First-principles data

Task: estimate the HSE06 on r²SCAN geometries result for beryllium-doped cubic BN (space group F-43m), 6.25% B-site substitution, 5.3×10²¹ cm⁻³ (non-SOC calculation, ordered array of neutral impurities, host at its undoped r2SCAN lattice constants) (remark: this method missed its lab check).
Answer: theoretical change in the band gap (undoped host with as many holes in jellium) -0.043 eV, optical effective mass (undoped host with as many holes in jellium) 0.714 m_e and unscreened plasma energy (undoped host with as many holes in jellium) 3.20 eV

Task: estimate the DFT-r2SCAN result for the P63mc phase of ZnO incorporating 1.2×10²¹ As atoms per cm³ in place of 2.78% of its Zn atoms (neutral-dopant supercell, cell held at the pristine r2SCAN lattice, mirror-only site symmetry, spin-orbit coupling omitted) (remark: the same calculation in HSE06 missed its lab check; another form is close in energy, and other methods may prefer it).
Answer: theoretical change in the band gap (undoped host with as many electrons in jellium) -0.025 eV, rise of the absorption edge (undoped host with as many electrons in jellium) 1.335 eV, optical effective mass (undoped host with as many electrons in jellium) 0.469 m_e and unscreened plasma energy (undoped host with as many electrons in jellium) 1.86 eV

Task: estimate the TASK on r²SCAN+rVV10 geometries result for Cl-doped HfS2 (P3̅m1), 5.56% Cl_S, 1.7×10²¹ cm⁻³ (ordered uncharged dopants in a bulk layered crystal, r2SCAN+rVV10-optimized lattice of the undoped material, spin-orbit effects ignored) (remark: the same calculation in HSE06 missed its lab check).
Answer: theoretical change in the band gap (undoped host with as many electrons in jellium) 0.007 eV, optical effective mass (undoped host with as many electrons in jellium) 0.726 m_e and unscreened plasma energy (undoped host with as many electrons in jellium) 1.77 eV

Task: estimate the LAK on r²SCAN geometries result for the P63mc phase of ZnO incorporating 2.6×10²¹ P atoms per cm³ in place of 6.25% of its Zn atoms (neutral-dopant supercell, cell held at the pristine r2SCAN lattice, mirror-only site symmetry, spin-orbit coupling omitted) (remark: the same calculation in HSE06 missed its lab check).
Answer: theoretical change in the band gap (undoped host with as many electrons in jellium) -0.026 eV, rise of the absorption edge (undoped host with as many electrons in jellium) 1.948 eV, optical effective mass (undoped host with as many electrons in jellium) 0.579 m_e and unscreened plasma energy (undoped host with as many electrons in jellium) 2.51 eV

Q: What does HSE06 on r²SCAN geometries give for germanium-doped cubic BN (space group F-43m), 1.56% B-site substitution, 1.3×10²¹ cm⁻³ (non-SOC calculation, ordered array of neutral impurities, host at its undoped r2SCAN lattice constants) (remark: this method missed its lab check)?
A: The theoretical change in the band gap (undoped host with as many electrons in jellium) is -0.063 eV, the optical effective mass (undoped host with as many electrons in jellium) is 0.400 m_e and the unscreened plasma energy (undoped host with as many electrons in jellium) is 2.14 eV.

Q: What does HSE06 on r²SCAN geometries give for crystalline AlAs (F-43m) containing 6.25 Se_As impurities per hundred As sites (1.4×10²¹ cm⁻³) (non-SOC calculation, ordered array of neutral impurities, host at its undoped r2SCAN lattice constants) (remark: this method missed its lab check)?
A: The theoretical change in the band gap (undoped host with as many electrons in jellium) is -0.069 eV, the optical effective mass (undoped host with as many electrons in jellium) is 0.417 m_e and the unscreened plasma energy (undoped host with as many electrons in jellium) is 2.13 eV.

Task: estimate the DFT-r2SCAN result for InAlP2 (P-4m2) with S on 3.12% of the P sites (6.8×10²⁰ cm⁻³) (ordered alloy, periodic array of neutral dopants, at the undoped r2SCAN lattice, no spin-orbit coupling) (remark: the same calculation in HSE06 missed its lab check).
Answer: theoretical change in the band gap (undoped host with as many electrons in jellium) -0.010 eV

Task: estimate the TASK on r²SCAN geometries result for chlorine-doped cubic SrTiO3 (space group Pm-3m), 1.23% O-site substitution, 6.2×10²⁰ cm⁻³ (non-SOC calculation, ordered array of neutral impurities, host at its undoped r2SCAN lattice constants) (remark: the same calculation in HSE06 missed its lab check; forms that distort the whole host were lower).
Answer: theoretical change in the band gap (undoped host with as many electrons in jellium) 0.059 eV, optical effective mass (undoped host with as many electrons in jellium) 0.746 m_e and unscreened plasma energy (undoped host with as many electrons in jellium) 1.07 eV

Task: estimate the TASK on r²SCAN geometries result for Zn-doped BAs (F-43m, 5.7×10²⁰ cm⁻³, 1.56% of B sites substituted) (periodic array of neutral dopants, at the undoped r2SCAN lattice, no spin-orbit coupling) (remark: the same calculation in HSE06 missed its lab check).
Answer: theoretical change in the band gap (undoped host with as many holes in jellium) 0.010 eV, optical effective mass (undoped host with as many holes in jellium) 0.292 m_e and unscreened plasma energy (undoped host with as many holes in jellium) 1.64 eV

Task: estimate the TASK on r²SCAN geometries result for InAlP2 (P-4m2) with Be on 6.25% of the In sites (6.8×10²⁰ cm⁻³) (ordered alloy, periodic array of neutral dopants, at the undoped r2SCAN lattice, no spin-orbit coupling) (remark: the same calculation in HSE06 missed its lab check; the band edge that is followed isn't the host's outermost in this method).
Answer: theoretical change in the band gap (undoped host with as many holes in jellium) 0.032 eV

Q: What does HSE06 on r²SCAN geometries give for ZnO (P63mc) with P on 2.78% of the Zn sites (1.2×10²¹ cm⁻³) (periodic array of neutral dopants, at the undoped r2SCAN lattice, site symmetry m, no spin-orbit coupling) (remark: this method missed its lab check; another form is close in energy, and other methods may prefer it)?
A: The theoretical change in the band gap (undoped host with as many electrons in jellium) is -0.136 eV, the rise of the absorption edge (undoped host with as many electrons in jellium) is 1.223 eV, the optical effective mass (undoped host with as many electrons in jellium) is 0.437 m_e and the unscreened plasma energy (undoped host with as many electrons in jellium) is 1.93 eV.

Q: What does DFT-r2SCAN give for InGaZnO4 (R3m) with Ta on 6.25% of the Zn sites (7.7×10²⁰ cm⁻³) (crystal with Ga and Zn in separate layers, periodic array of neutral dopants, at the undoped r2SCAN lattice, site symmetry m, no spin-orbit coupling) (remark: the same calculation in HSE06 missed its lab check)?
A: The theoretical change in the band gap (undoped host with as many electrons in jellium) is 0.001 eV, the rise of the absorption edge (undoped host with as many electrons in jellium) is 1.764 eV, the optical effective mass (undoped host with as many electrons in jellium) is 0.604 m_e and the unscreened plasma energy (undoped host with as many electrons in jellium) is 2.29 eV.

Task: estimate the TASK on r²SCAN geometries result for F-43m CdTe containing 9.0×10²⁰ cm⁻³ of P_Te defects (6.25% of Te sites) (periodic impurity array (q = 0), undoped r2SCAN+rVV10 latt. params., w/o SOC) (remark: the same calculation in HSE06 missed its lab check).
Answer: theoretical change in the band gap (undoped host with as many holes in jellium) 0.033 eV, rise of the absorption edge (undoped host with as many holes in jellium) 0.393 eV, optical effective mass (undoped host with as many holes in jellium) 0.646 m_e and unscreened plasma energy (undoped host with as many holes in jellium) 1.39 eV

Task: estimate the TASK on r²SCAN geometries result for diamond (space group Fd-3m) doped with 0.781 at.% substitutional antimony on carbon sites (1.4×10²¹ atoms/cm³) (non-SOC calculation, ordered array of neutral impurities, host at its undoped r2SCAN lattice constants) (remark: the same calculation in HSE06 missed its lab check).
Answer: theoretical change in the band gap (undoped host with as many electrons in jellium) -0.009 eV, optical effective mass (undoped host with as many electrons in jellium) 0.385 m_e and unscreened plasma energy (undoped host with as many electrons in jellium) 2.23 eV

Task: estimate the HSE06 on r²SCAN geometries result for InAlP2 (space group P-4m2) with 12.5% of the In atoms replaced by Sn (1.4×10²¹ cm⁻³) (ordered-alloy model without spin-orbit coupling, periodic arrangement of neutral dopant atoms, undoped bulk r2SCAN cell dimensions) (remark: this method missed its lab check).
Answer: theoretical change in the band gap (undoped host with as many electrons in jellium) -0.070 eV

Q: What does LAK on r²SCAN geometries give for crystalline ZnSe (F-43m) containing 6.25 Cl_Se impurities per hundred Se sites (1.4×10²¹ cm⁻³) (non-SOC calculation, ordered array of neutral impurities, host at its undoped r2SCAN lattice constants) (remark: the same calculation in HSE06 missed its lab check)?
A: The theoretical change in the band gap (undoped host with as many electrons in jellium) is -0.012 eV.